DFT results

PET-OMAD-S (machine-learned potential) gives the W-Ru-Pt compound W$_{2}$RuPt in P4/mmm a bulk modulus of 305 GPa. DFT-PBEsol gives Sr2Ru4Si2AsP in Amm2 a frequency of the lowest Γ-point optical mode (negative values denote imaginary frequencies) of 120.1 cm^-1.